| Compound | System | Method | Remark | Result |
|---|---|---|---|---|
| alpha-Al2O3 | chlorine–carbon complex (Cl(O)–C(O)), net charge +1 e | r²SCAN | such values missed their lab check | O 1s binding energy shift relative to defect-free bulk in the initial-state approximation (single atom 3.3 Å from the defect centre) 0.10 eV; initial-state O 1s core-level binding-energy shift relative to the perfect crystal, averaged over 2 atoms 3.6 Å from the defect center 0.66 eV; O 1s binding energy shift relative to defect-free bulk in the initial-state approximation (single atom 3.7 Å from the defect centre) 0.36 eV; O 1s binding energy shift relative to defect-free bulk in the initial-state approximation (single atom 3.9 Å from the defect centre) 0.71 eV; O 1s binding energy shift relative to defect-free bulk in the initial-state approximation (single atom 4.0 Å from the defect centre) 0.63 eV; O 1s binding energy shift relative to defect-free bulk in the initial-state approximation (single atom 4.5 Å from the defect centre) 0.62 eV |
| amorphous Ta2O5 with 4.7×10¹⁴ OH/cm² | full inhibitor layer of 3-hexyne (bound by hexyne + H* → C6H11*), 1.27 nm² slab cell, inhibitor loading 3.1 molecules/nm² | ωB97M-V//r2SCAN+rVV10 | r2SCAN+rVV10 missed its lab check on layers' densities and losses; one patch of a glass that a learned potential made; the slab has a lower form; this layer may not form | mean energy of reaction per molecule -1.80 eV; reaction energy for returning the most weakly bound molecule to the layer -1.84 eV |
| gas-phase EI fragmentation VOBr2 + e⁻ → [VBr2]⁺ + O + 2e⁻ | - | CCSD(T)//ωB97X-D3(BJ) | not checked against measurements; some of this molecule's thresholds have a large triples correction | 0 K thermochemical threshold energy 14.93 eV |
| aqueous oxidation of the Ge-Ge bond of Ge(SiH3)2(OH)-GeH3 (a cluster model of SiGe) by HO2⁻ | 3 additional explicit water molecules, 1 M etchant, stepwise oxidation, alternative to the lowest pathway found | PBE0-D3(BJ)/SMD//B3LYP-D4 | this method missed its lab check; ωB97M-V's barriers for Ge and SiGe are far above those from measured etch rates | Gibbs free energy of activation ΔG‡ at 25 °C for the greatest climb from the reactants or any previously reached minimum 72.4 kJ mol⁻¹ |